Crystal & Symmetry & Case & Method & Remark & Result \\
\hline
ordered Sc₀.₅In₀.₅N & P4/mmm, No. 123 & - & PBEsol & doubtful: it includes the strain energy of another functional's geometry & mixing energy relative to ScN and InN in the Fm3̄m structure 76.65 meV per atom \\
GaTe & - & sheet & PBEsol & - & lattice parameter a 4.051 Å; mean nearest-neighbour (NN) spacing 2.551 Å; out-of-plane distance between the outermost atoms 4.991 Å; average bond length from Te to its 3 closest atoms 2.665 Å \\